Formula & Space group & Method & Remark & B/G & Longitudinal speed of sound [km s⁻¹] & Transverse acoustic velocity [km s⁻¹] & Average acoustic velocity [km s⁻¹] & θ_Debye [K] & Lower limit of lattice thermal conductivity [W/mK] \\
\hline
HfNi4Ir & No. 216 & r²SCAN & metallic, and in good metals electrons carry most of the heat & 2.00 & 5.40 & 2.96 & 3.30 & 424 & 1.2 \\
Hf2MnCo5B2 & No. 127 & r²SCAN & metallic, and in good metals electrons carry most of the heat & 1.60 & 6.08 & 3.55 & 3.93 & 521 & 1.5 \\
YFeAl11 & No. 12 & r²SCAN & metallic, and in good metals electrons carry most of the heat & 1.91 & 6.69 & 3.71 & 4.14 & 485 & 1.2 \\
Ta2Sb5S12 & C2/m & r2SCAN+rVV10 & metallic, and in good metals electrons carry most of the heat & 2.48 & 3.00 & 1.54 & 1.72 & 179 & 0.41 \\
MgNiAl & No. 62 & r²SCAN & metallic, and in good metals electrons carry most of the heat & 2.97 & 5.80 & 2.80 & 3.14 & 379 & 1.0 \\
CrV2MoO6 & No. 146 & r2SCAN+U & - & 2.51 & 7.82 & 3.99 & 4.47 & 608 & 1.8 \\
La3Pd7Ag2 & R-3m & r²SCAN & metallic, and in good metals electrons carry most of the heat & 3.93 & 3.99 & 1.74 & 1.96 & 217 & 0.57 \\
Sc2Mg2Ag2AuZn & No. 115 & r²SCAN & metallic, and in good metals electrons carry most of the heat & 2.33 & 4.37 & 2.28 & 2.55 & 288 & 0.71 \\
orthorhombic CrB & - & r²SCAN & metallic, and in good metals electrons carry most of the heat & 1.19 & 9.79 & 6.16 & 6.78 & 999 & 3.0 \\
PrAuSn & No. 186 & r²SCAN & metallic, and in good metals electrons carry most of the heat & 1.91 & 3.70 & 2.05 & 2.29 & 231 & 0.50 \\
EuCuSeF & No. 129 & r²SCAN & - & 2.40 & 3.82 & 1.98 & 2.21 & 253 & 0.64 \\
BaAgTaS4 & P21/m & r2SCAN+rVV10 & - & 2.25 & 3.08 & 1.63 & 1.82 & 184 & 0.41 \\